Simulation summary

GaZn2La3 (P4/mmm, #123), under biaxial strain of +1.5% in the (100) plane | r2SCAN+SOC | density of states within about 0.2 eV of the Fermi level: 1.026 states/eV per atom | energy relative to the unstrained cell: 2.317 meV/atom | mean in-plane stress, positive in tension: 0.986 GPa
WC-type zirconium monosulfide, under biaxial strain of +2% in the (10-10) plane | DFT-LDA | density of states within about 0.2 eV of the Fermi level: 0.119 states/eV per atom | energy relative to the unstrained cell: 11.89 meV/atom | mean in-plane stress, positive in tension: 5.702 GPa
Co4La2AsP3 (Amm2, #38) | PBEsol+SOC | density of states within about 0.2 eV of the Fermi level: 0.682 states/eV per atom | largest spin moment on one atom: 0.594 μB | largest orbital moment on one atom, in size: 0.026 μB
Ag2Cu (I4/mcm) | rMS-RPBEl | density of states within about 0.2 eV of the Fermi level: 0.312 states/eV per atom
MgLu3O (Pmmm) | rMS-RPBEl | density of states within about 0.2 eV of the Fermi level: 0.726 states/eV per atom
Y2BaO2 (I4/mmm, #139) | r2SCAN meta-GGA | density of states within about 0.2 eV of the Fermi level: 0.512 states/eV per atom | Drude plasma energy (mean over directions): 1.898 eV | Drude plasma energy (in the basal plane): 2.120 eV | Drude plasma energy (along c): 1.349 eV | resistivity times mean free path, ρλ (mean over directions): 39.39 10⁻¹⁶ Ω m² | resistivity times mean free path, ρλ (in the basal plane): 32.01 10⁻¹⁶ Ω m²
WRb2OCl5 (I4mm, #107) | BLYP | density of states within about 0.2 eV of the Fermi level: 0.448 states/eV per atom
BiK3Se4 (Cmmm, #65) | r2SCAN meta-GGA (remark: doubtful) | density of states within about 0.2 eV of the Fermi level: 0.641 states/eV per atom
CuAl2 (P2/m) | DFT-LDA | density of states within about 0.2 eV of the Fermi level: 0.287 states/eV per atom
Sc3Se2S2 (C2/m), +2% biaxial strain in the (001) plane | r2SCAN+SOC | density of states within about 0.2 eV of the Fermi level: 0.311 states/eV per atom
NbTiMo2 (F-43m), on the lattice of NbWMo2 | r2SCAN meta-GGA | density of states within about 0.2 eV of the Fermi level: 1.061 states/eV per atom | mean Fermi velocity: 5.248 10⁵ m/s | Drude plasma energy (mean over directions): 7.551 eV | resistivity times mean free path, ρλ (mean over directions): 5.302 10⁻¹⁶ Ω m²
ZnCu6Ge (P-6m2, #187) | r2SCAN meta-GGA | density of states within about 0.2 eV of the Fermi level: 0.285 states/eV per atom
Ga4Pb (I4/m), on the lattice of Al4Pb | DFT (PBEsol) | density of states within about 0.2 eV of the Fermi level: 0.417 states/eV per atom
AlTiAu2 (Fm-3m, #225), same cell size and shape as Zr2TiAl | r2SCAN meta-GGA | density of states within about 0.2 eV of the Fermi level: 0.579 states/eV per atom | mean Fermi velocity: 4.012 10⁵ m/s
W2GaC (R3m), on the lattice of V2GaC | r2SCAN meta-GGA | density of states within about 0.2 eV of the Fermi level: 0.477 states/eV per atom | mean Fermi velocity: 4.531 10⁵ m/s
PtRu4Hf (F-43m, #216) | HSE06 hybrid DFT | density of states within about 0.2 eV of the Fermi level: 0.901 states/eV per atom
Rh3Zn (P-6m2, #187) | r2SCAN meta-GGA | density of states within about 0.2 eV of the Fermi level: 1.144 states/eV per atom | mean Fermi velocity: 3.400 10⁵ m/s | Drude plasma energy (mean over directions): 5.808 eV | Drude plasma energy (in the basal plane): 6.540 eV | Drude plasma energy (along c): 3.955 eV | resistivity times mean free path, ρλ (mean over directions): 6.524 10⁻¹⁶ Ω m²
Ga2Au2Ba (I4/mmm, #139), +2.25% [001] uniaxial strain | DFT (PBEsol) | density of states within about 0.2 eV of the Fermi level: 0.576 states/eV per atom | energy relative to the unstrained cell: 1.394 meV/atom | uniaxial stress, positive in tension: 0.852 GPa
Ba2Pd2SiGe5 (Amm2), +1.2% shear strain between [010] and [100] | r2SCAN meta-GGA | density of states within about 0.2 eV of the Fermi level: 0.354 states/eV per atom | energy relative to the unstrained cell: 0.143 meV/atom | shear stress: 0.266 GPa
Al3Cu2PdZr2Sc (Amm2, #38) | r2SCAN+D3(BJ) | density of states within about 0.2 eV of the Fermi level: 0.604 states/eV per atom
Sr2LiSi (Amm2), on the lattice of Sr2CuSi | vdW-DF3-opt1 | density of states within about 0.2 eV of the Fermi level: 0.714 states/eV per atom | mean Fermi velocity: 2.541 10⁵ m/s
Heusler GaMnCo2 (Fm-3m, #225), +4.5% [111] uniaxial strain | HISS | density of states within about 0.2 eV of the Fermi level: 0.228 states/eV per atom | spin polarisation near the Fermi level: -0.48 % | largest spin moment on one atom: 4.251 μB [observed: unstrained GaMnCo2 (L21, Fm-3m): ordered moment = 3 μB (for Mn)]
Cd2RhMg3 (P4/mmm, #123), same cell size and shape as Mg3RhAg2 | optPBE-vdW | density of states within about 0.2 eV of the Fermi level: 0.318 states/eV per atom
Mo2VS5Se (P3m1, #156), same cell size and shape as WMo2S5Se | DFT-LDA | density of states within about 0.2 eV of the Fermi level: 0.376 states/eV per atom | largest spin moment on one atom: 0.000 μB
Cu3Au-type Cu3Pt, +2.4% biaxial strain in (001), no Poisson relaxation | r2SCAN meta-GGA | density of states within about 0.2 eV of the Fermi level: 0.451 states/eV per atom | mean Fermi velocity: 5.934 10⁵ m/s | energy relative to the unstrained cell: 16.76 meV/atom | mean in-plane stress, positive in tension: 8.424 GPa
L12 Pd3Fe (Pm-3m, #221), at 2.5 GPa | DFT (PBEsol) | density of states within about 0.2 eV of the Fermi level: 0.923 states/eV per atom | mean Fermi velocity: 2.964 10⁵ m/s | spin polarisation near the Fermi level: -48.87 % | largest spin moment on one atom: 3.316 μB [observed: Pd3Fe (Cu3Au type, Pm-3m) at ambient pressure: ordered moment = 2.73 μB (for Fe, 300 K, neutron diffraction and magnetization)]
NiCo2Ru2 (P2/m, #10), under biaxial strain of -3% in the (001) plane | DFT (PBEsol) | density of states within about 0.2 eV of the Fermi level: 1.196 states/eV per atom | spin polarisation near the Fermi level: -24.67 % | largest spin moment on one atom: 1.721 μB | energy relative to the unstrained cell: 42.28 meV/atom | mean in-plane stress, positive in tension: -20.64 GPa
Au3Pd (I4/mmm, #139) | r2SCAN meta-GGA | density of states within about 0.2 eV of the Fermi level: 0.299 states/eV per atom | mean Fermi velocity: 9.882 10⁵ m/s | Drude plasma energy (mean over directions): 7.158 eV | Drude plasma energy (in the basal plane): 7.114 eV | Drude plasma energy (along c): 7.245 eV | resistivity times mean free path, ρλ (mean over directions): 10.40 10⁻¹⁶ Ω m²
ZnPt3CaSr (R3m, #160), +1.5% uniaxial deformation along [1-100], cell otherwise fixed | HSE06 hybrid DFT | density of states within about 0.2 eV of the Fermi level: 0.247 states/eV per atom | energy relative to the unstrained cell: 2.588 meV/atom | uniaxial stress, positive in tension: 2.743 GPa
PtRh2Mo3 (P4/mmm, #123), same cell size and shape as V3Rh2Pt | DFT-LDA | density of states within about 0.2 eV of the Fermi level: 0.680 states/eV per atom
Fe2NiSi (F-43m) | DFT (PBEsol) | density of states within about 0.2 eV of the Fermi level: 0.991 states/eV per atom | mean Fermi velocity: 2.784 10⁵ m/s | spin polarisation near the Fermi level: -50.70 % | largest spin moment on one atom: 2.511 μB
TiSb2 (I4/mmm) | HSE06 hybrid DFT | density of states within about 0.2 eV of the Fermi level: 0.490 states/eV per atom | mean Fermi velocity: 6.398 10⁵ m/s